{"formula": "Mg2Cd2Zn3S7", "sg": "R3m, no. 160", "xc": "SevenNet-0+D3(BJ) (machine-learned potential)", "lowest zone-centre optic mode frequency (negative when imaginary) [1/cm]": 28.41}